Calculated properties

According to DFT-LDA, tetragonal ordered Ag5ZnAs0.5P0.5 (I4/mmm) (remark: doubtful: it includes the strain energy of another functional's geometry) has a mixing enthalpy with respect to P4/mmm Ag5ZnP and P4/mmm Ag5ZnAs of 1.323 meV atom⁻¹. According to HSE06 hybrid DFT, the (100) tetragonal silver chloride surface (P4_2/mnm) (thickness t = 3.5 Å) has a calculated energy gap of 3.3 eV. Measurements on bulk AgCl (Fm-3m) find a band gap of 3.2 eV (298 K). At the HISS level, the (10-10) surface of Ti3Rh4Au (R-3m) (3.8 Å film) (remark: doubtful: it includes the strain energy of another functional's geometry) shows a surface energy per unit area of 2.2 J/m^2. According to PET-OMAD-S (machine-learned potential), the v_V^{×} defect (site 3 of 3) in monoclinic TaV5C6 (C2/m) (36-site supercell, all Δμ = 0 relative to the elemental phases) has a defect formation enthalpy ΔHf of 4.5 eV.